Calculated properties

Q: What does r2SCAN give for HfN3TiZr(11-20) surface [P3m1, no. 156] (4.7 Å thick film)?
A: The average nearest-neighbor distance ⟨d_NN⟩ is 2.125 Å, the film thickness measured between the outermost atomic centers is 3.085 Å and the shortest nearest-neighbor distance is 2.052 Å.

Task: estimate the LDA result for the (010) surface of RbCuBr3 [Pbcn] (18.3 Å film) (remark: not the ground state).
Answer: average DOS within approximately ±0.2 eV of the Fermi level 0.718 states/eV per atom and largest local spin magnetic moment μ_spin 0.001 μ_B

Q: What does PBE give for an indium substitutional on mercury in Cd2HgS3 [P3m1, no. 156] (1/4 substitution)?
A: The lattice constant a is 4.221 Å, the unit-cell parameter c is 10.32 Å, the mean dopant-site bond length (CN = 4) is 2.537 Å and the volume change per atom is 1.050 %.

Task: estimate the PBE result for Ge2N4Si [Cc, no. 9].
Answer: bulk modulus B 205 GPa